Calculated properties

P at the Σ7 (321) symmetric tilt boundary with a [-111] tilt axis in fcc copper, taking the place of copper atoms, 4.18 solute atoms per square nanometre by r²SCAN -> minimum P-Cu distance 2.27 Å, Bader charge of the P solute -0.59 e, GB expansion along the plane normal, referenced to the clean GB -0.04 Å